First-principles data

Crystal; Symmetry; Method; E_f [eV/atom]
Gd2Pt2Cd; P4/mbm; PBE+U; -0.97